DFT results

[r2SCAN with half a core hole] amorphous oxide with a metal composition of In:Ga:Zn = 3:1:1, O atom (neighbours Zn at 2.12 Å (which has 5 O), In at 2.12 Å (6 O), In at 2.13 Å (6 O), Zn at 2.14 Å (6 O)), defect-free, quenched sample 8, 1 eV broadening, energy scale calibrated to ZnO's measured peak (remark: not checked against measurements; a learned potential made the glass): cross section at the 1st of 2 maxima in the O K-edge NEXAFS spectrum = 0.87 Mb, oxygen K-edge photoabsorption cross section at peak 2 of 2 = 1.44 Mb
[optB88-vdW//rev-vdW-DF2] SiH3CH3 on Si-terminated tetragonal WSi2(112) with 6.4 preadsorbed Br atoms per nm², 1.24 nm² cell (remark: the same calculation in rev-vdW-DF2 missed its lab check on clean surfaces; the surface itself rearranges; the layer has a lower arrangement that the search missed): E_ads (negative if bound) = -0.37 eV, ΔΔE_ads vs. clean surface (positive = weaker binding) = 0.01 eV
[DD-PBE0 on HSE06 geometries] wurtzite AlN (P63mc, hexagonal), Mn dopant on an Al site, charge -1, spin 5/2, about C3v symmetry, nucleus: Al with 4 N at 1.84 to 1.91 Å, 3.12 Å from the atom with the most spin, mean of 6 alike: ²⁷Al quadrupolar coupling constant = -4.60 MHz, spin-up minus spin-down electron count in the atom's Voronoi cell = 0.012 electrons
[RPBE] interstitial N at the (112)[1-10] symmetric tilt grain boundary in θ-CuAl2, one solute atom per 0.83 nm² (remark: not checked against measurements; it's nearly two separate defects in one place; on the faces it's nearly two separate defects; the fracture surfaces are metastable; may depend strongly on the coverage): Δ(2γ_int) per solute atom in the Rice-Wang model, solute in the as-cleaved position (negative = embrittling) = 0.46 eV
[LAK on r2SCAN geometries] amorphous oxide with a metal composition of In:Ga:Zn = 1:3:2, O atom (bonded to 1 In and 2 Ga; 3.30 Å from the defect) at an O vacancy (charge 0; the missing O was bonded to 2 In and 1 Ga; nearest metals In at 1.3 Å, In at 1.8 Å, Ga at 2.9 Å, Zn at 3.3 Å and Zn at 3.5 Å) (remark: such values missed their lab check; a learned potential made the glass): ¹⁷O quadrupole coupling constant (C_Q) = 5.17 MHz
[PBEsol on rescaled r2SCAN geometries] Pt2Si (I4/mmm, tetragonal) (remark: not checked against measurements): bulk ballistic conductance per unit area along [001] at 300 K = 1.00 ×10¹⁵ S/m²
[PBEsol (partly with r2SCAN force constants) + T-matrix] zinc-blende InP, As dopant on an In site, charge +1, 1 unpaired electron (remark: not checked against measurements; the defect's scattering is probably a little low; a charged defect's resonance can depend on the cell's size; leaves out scattering by the defect's spin or reorientation; from a small supercell, whose images affect the defect strongly): lowest phonon scattering resonance frequency (sharp or broad) from phase-shift analysis = 2.7 THz
[HSE06] monoclinic ZrO2 (P21/c), La on Zr's site (remark: less sure for a partly filled d or f shell; the host's gap may be too narrow; not checked against measurements): (-1/+1) transition level above the valence band = 1.06 eV